{"formula": "polar orthorhombic HfO2 (space group 29) with cation-site Ba at 3.12% and compensating O vacancies on 1.56% of the O sublattice", "case": "(001) film with εxx = εyy = -2% in the film plane, one Hf31BaO63 SQS supercell, homogeneous reversal, former spacer layers carrying the polarization afterwards and former polar layers acting as spacers", "xc": "DFT (LDA)", "remark": "not checked against measurements", "switching barrier [meV per formula unit]": 92.9, "energy of the reversed state relative to the start, with the dopants left in place [meV per formula unit]": 40.0, "spontaneous polarization (half the charge switched along c) [μC/cm²]": 57.7}